Computed values

[DFT (PBEsol)] Pb2RuSnO6 (I4/m, No. 87): N(E) within ~0.2 eV of E_F = 0.453 states/eV per atom, spin polarisation in the vicinity of the Fermi level = -87.94 %, largest local magnetic moment (spin contribution) = 1.312 μ_B
[r2SCAN+rVV10] Au2AgIn2 (P3m1, No. 156), at 2 GPa (remark: doubtful): N(E) within ~0.2 eV of E_F = 0.331 states/eV per atom
[RPBE] InGaAs2 (R-3m, No. 166), using the InGaSb2 cell parameters: N(E) within ~0.2 eV of E_F = 0.725 states/eV per atom
[DFT (r2SCAN)] KBiRu2O6 (P4/mmm, No. 123): N(E) within ~0.2 eV of E_F = 0.470 states/eV per atom
[WC] VSn3S8, sheet: N(E) within ~0.2 eV of E_F = 0.337 states/eV per atom, spin polarisation in the vicinity of the Fermi level = 94.65 %, largest local magnetic moment (spin contribution) = 0.864 μ_B
[DFT (PBE)] RuPtNi2Ge4 (Pm, No. 6), biaxially strained by +2.4% in the (001) plane, cell otherwise fixed: N(E) within ~0.2 eV of E_F = 0.321 states/eV per atom
[rev-vdW-DF2] HfTa2VSi4 (Pmm2, No. 25): N(E) within ~0.2 eV of E_F = 0.481 states/eV per atom
[DFT (PBEsol)] LaRu3Si2 (P6/mmm, No. 191), +3% axial strain along [0001] at fixed cross-section: N(E) within ~0.2 eV of E_F = 0.958 states/eV per atom
[DFT (PBE)] Mg2PtPd (Fm-3m): N(E) within ~0.2 eV of E_F = 0.372 states/eV per atom, mean magnitude of the group velocity on the Fermi surface = 7.669 10⁵ m/s
[DFT (r2SCAN)] beta-LiPb (Pm-3m): N(E) within ~0.2 eV of E_F = 0.320 states/eV per atom, mean magnitude of the group velocity on the Fermi surface = 15.22 10⁵ m/s
[DFT (PBE)] Ta3TiB4 (Pm-3m): N(E) within ~0.2 eV of E_F = 0.235 states/eV per atom
[DFT (r2SCAN)] rock-salt NbC (Fm-3m): N(E) within ~0.2 eV of E_F = 0.363 states/eV per atom, mean magnitude of the group velocity on the Fermi surface = 8.254 10⁵ m/s
[DFT (PBE)] NiAs-type SnCu (P63/mmc), at 6 GPa: N(E) within ~0.2 eV of E_F = 0.326 states/eV per atom, mean magnitude of the group velocity on the Fermi surface = 11.57 10⁵ m/s
[WC] PdMg (P4/mmm, No. 123): N(E) within ~0.2 eV of E_F = 0.284 states/eV per atom, mean magnitude of the group velocity on the Fermi surface = 8.308 10⁵ m/s, Hill shear modulus = 36.23 GPa, Young's modulus (Voigt–Reuss–Hill average) = 97.33 GPa, stiffness matrix element C11 = 137.2 GPa, stiffness matrix element C12 = 76.33 GPa
[DFT (PBE)] BaNbO2S (P4/mmm, No. 123): N(E) within ~0.2 eV of E_F = 0.265 states/eV per atom, Hill shear modulus = 67.14 GPa, Young's modulus (Voigt–Reuss–Hill average) = 170.1 GPa, stiffness matrix element C11 = 251.0 GPa, stiffness matrix element C12 = 127.1 GPa, stiffness matrix element C13 = 41.49 GPa
[DFT (r2SCAN)] LiPt6Zn (P4/mmm, No. 123): N(E) within ~0.2 eV of E_F = 0.670 states/eV per atom
[LDA (VWN)] Mo2GaC MAX phase (P63/mmc, No. 194), (0001) plane strained biaxially by +1.2%: N(E) within ~0.2 eV of E_F = 0.583 states/eV per atom
[DFT (PBE)] AuCu3Sn4 (P2/m, No. 10), (001) plane strained biaxially by +0.8%: N(E) within ~0.2 eV of E_F = 0.352 states/eV per atom, mean in-plane stress σ_∥ (positive = tensile) = 0.637 GPa
[PBE+D3(BJ)] AuIn (Cm, No. 8): N(E) within ~0.2 eV of E_F = 0.366 states/eV per atom
[LAK] Ag2Br3 (R-3c): N(E) within ~0.2 eV of E_F = 1.061 states/eV per atom
[DFT (PBEsol)] PtAg (P-6m2, No. 187), +2.25% axial strain along [0001] at fixed cross-section: N(E) within ~0.2 eV of E_F = 0.395 states/eV per atom, mean magnitude of the group velocity on the Fermi surface = 8.743 10⁵ m/s, E(ε) − E(0) = 6.299 meV per atom, longitudinal stress in uniaxial tension (+) or compression (−) = 6.059 GPa
[WC] Nb3Zr2N5 (R-3m, No. 166): N(E) within ~0.2 eV of E_F = 0.415 states/eV per atom
[DFT (r2SCAN)] SnGe (P63mc, No. 186) (remark: doubtful): N(E) within ~0.2 eV of E_F = 0.016 states/eV per atom
[DFT-LDA] Pb2GeSn (P3m1, No. 156): N(E) within ~0.2 eV of E_F = 0.581 states/eV per atom